DFT results

Q: What does HSEsol give for a 2D form of NiO$_{8}$Cl$_{2}$?
A: The ionization energy is 9.97 eV.

Task: estimate the PET-MAD-S 1.6 (machine-learned potential) result for a 2D form of Mo$_{2}$S$_{3}$Se (biaxial strain ε$_{∥}$ = +0.5%).
Answer: energy relative to the unstrained cell 0.728 meV/atom and mean in-plane stress, positive in tension 0.768 N/m